First-principles data

Crystal  Space group  Case  Method  Remark  Result
rhombohedral HfMgO3  R3c  -  r²SCAN+rVV10  -  D_calc 7.39 g/cm³; E_compound − E_competing phases 41 meV/atom; cohesive energy 6.90 eV per atom
orthorhombic LaFeO3  Pnma  (121) surface  r²SCAN+U  perhaps lowered by a distortion  surface energy γ 1.15 J/m2